Simulation summary

Q: What does GW (G0W0@PBE) give for hexagonal YAlO3 in P63/mmc?
A: The calculated smallest direct gap is 5.953 eV.

Task: estimate the GW (G0W0@PBE) result for trigonal InGaAl2N4 in P3m1 (+1% strain applied along the [0001] axis).
Answer: calculated smallest direct gap 2.023 eV

Task: estimate the PBE0@PBE result for HgSeWO6 in P-421m.
Answer: calculated smallest direct gap 4.631 eV

Q: What does r2SCAN0 give for rhombohedral Zn5S3SeTe in R3m?
A: The calculated smallest direct gap is 2.109 eV.

Task: estimate the LDA result for trigonal Y3GaAs4 in P3m1 (under 8 GPa pressure).
Answer: calculated smallest direct gap 0.313 eV

Task: estimate the HSE06@PBE result for trigonal Pb2MgF6 in P-3m1.
Answer: calculated smallest direct gap 6.150 eV

Q: What does HSE06@PBE give for tetragonal Ba2ZrPbO6 in I4/m (+1.6% equibiaxial strain in (001))?
A: The calculated smallest direct gap is 3.763 eV.

Q: What does HSE06@PBE give for rhombohedral Li2TaSbO6 in R3 (shear strain of +3% between the [0001] and [11-20] directions)?
A: The calculated smallest direct gap is 5.264 eV.